{"formula": "LaSiGeTaO8", "sg": "I-4m2", "xc": "GGA-PBE", "remark": "doubtful: it includes the strain energy of another functional's geometry", "ΔE_mix vs. I-4m2 LaSi2TaO8 and I-4m2 LaGe2TaO8 [meV/atom]": 11.25}